Crystal	Symmetry	Case	Functional	Remark	Result
Ge(110):H (1 H per top Ge)	-	etch step (*Ge)(*GeH)2Ge(OH) + HF(g) → (*GeH)2GeF(OH) + *GeH (HF breaking the Ge-Ge back bond), cell area 1.36 nm²	r2SCAN+rVV10	-	length of the newly formed Ge–F bond in the product 1.77 angstrom; length of the newly formed Ge–H bond in the product 1.54 angstrom
Si4O5N2 on Si(001)	-	O atom (bonded to 2 Si at 1.65 to 1.67 Å with an angle of 143°; 2.4 Å from the defect's centre; 0.4 Å into the Si from the interface) at interstitial H (charge 0; spin moment 1 μB; at the interface) in a stack	r2SCAN ΔSCF on HSE06 geometries	atoms' shifts narrowly missed their lab check; one small model of the interface; the mean of any spin-split line; atoms move off their sites	O 1s core-level shift relative to the same atom in the defect-free structure 0.30 eV
the aqueous oxidation of the Si-C bond of Si(OH)F2-CH2SiH3 (a cluster model of SiC or SiCO) by H2O2 with F⁻	-	3 further explicit waters, etchant at 1 mol/L, its parts already together, multistep oxidation	PBE0-D3(BJ)/SMD//B3LYP-D4	this method missed its lab check	ΔG of the product complex vs. separated reactants (25 °C) -314.4 kJ/mol
Ni2Si	Pnma	Ru diffusing by the vacancy mechanism, at a Ni lattice site with a paired Ni vacancy, cell axes ordered b < a < c	RPBE on r2SCAN geometries	not checked against measurements; activation energies built on it missed their lab check	Em along [010] 1.33 eV; in-plane (100) migration barrier, upper bound 2.10 eV; upper bound on the 3D migration barrier 2.39 eV; highest transition-state energy among the impurity hops, referenced to the ground-state impurity–vacancy complex 1.33 eV